Rb<sub>2</sub>GeBr<sub>4</sub> (space group #139) by DFT-r2SCAN -> θ<sub>D</sub> from the mean sound velocity 149.8 K
CaCuOTe (space group P4/nmm) by r²SCAN+D3(BJ) (remark: doubtful) -> density of states within about 0.2 eV of the Fermi energy 0.760 states/eV per atom
Cu<sub>4</sub>SnGeTe<sub>6</sub> (space group #8), +1% strain applied along the [010] axis by DFT-PBEsol -> density of states within about 0.4 eV of the Fermi energy 0.243 states/eV per atom, total energy per atom referenced to zero strain 0.538 meV/atom, uniaxial stress σ (positive in tension) 0.649 GPa
AgMnBi (space group #129) by TASK -> density of states within about 0.4 eV of the Fermi energy 0.199 states/eV per atom, largest on-site spin moment 4.229 Bohr magnetons
CaPt<sub>2</sub>ZnSn (space group #129) by r²SCAN-L -> density of states within about 0.2 eV of the Fermi energy 0.527 states/eV per atom
CaNb<sub>2</sub>Se<sub>6</sub> (space group #12) by DFT-PBEsol -> volume 27.0 A^3/atom
InGaS<sub>3</sub> (space group #169), P = 3 GPa by GAM -> electron effective mass 0.27 m₀
NbZn<sub>2</sub>Ge (space group #123) by PET-MAD-S 1.6 (machine-learned potential) -> volume 15.2 A^3/atom